With DD-PBE0 on HSE06 geometries, we obtain for v_O–Ge_Si in α-quartz SiO2 [P3221] (charge -1, spin 1/2, about C1 symmetry, nucleus: O with 1 Si at 1.58 Å and 1 Ge at 1.84 Å, 1.84 Å from the atom with the most spin) (remark: a lower, rearranged state exists) an isotropic hyperfine interaction with the oxygen-17 nucleus of -26.0 MHz, an anisotropic ¹⁷O hyperfine coupling constant b (A∥ = a + 2b) of -3.95 MHz, a quadrupolar coupling constant χ of oxygen-17 of -5.56 MHz and a site spin magnetisation (Voronoi-cell integration) of 0.023 electrons.